Calculations on substitutional Eu on the Cu site in AlCu₂BSe₄ [I4̄, No. 82] (direct coordinates 0 0.5 0.25, Wyckoff symbol 2c) with r2SCAN with HSE06 band edges (remark: further charges may be stable) yield a zero-phonon line (ZPL) for hole capture at q = 0 of 2.26 eV, a Franck–Condon relaxation energy on hole trapping by the 0 charge state of 0.62 eV, an average phonon energy ⟨ħω⟩ for hole trapping at a defect of charge 0 of 23 meV, a Huang–Rhys factor (lower bound) for hole capture in the 0 charge state of 27.1, a crossing-point barrier for nonradiative multiphonon hole capture by the center in charge state 0 of 1.08 eV and a free-to-bound emission peak (radiative hole capture, initial q = 0) of 1.64 eV.